{"compound": "uncharged aqueous species [CrF3(H2O)3]", "system": "octahedral, S = 3/2", "method": "ωB97M-V/SMD//B3LYP-D4 with no outer waters", "remark": "a structure keeps a stray imaginary mode", "lowest Wiberg bond order from Cr to F": 0.46, "highest Wiberg bond order from Cr to F": 0.51, "lowest Wiberg bond order from Cr to water": 0.26, "highest Wiberg bond order from Cr to water": 0.30}
{"compound": "[CrF3(OH)(H2O)2]⁻(aq)", "system": "octahedral, S = 3/2", "method": "ωB97M-V/SMD//B3LYP-D4 with no outer waters", "lowest Wiberg bond order from Cr to F": 0.42, "highest Wiberg bond order from Cr to F": 0.47, "Wiberg bond order from Cr to hydroxide": 0.58, "lowest Wiberg bond order from Cr to water": 0.21, "highest Wiberg bond order from Cr to water": 0.23}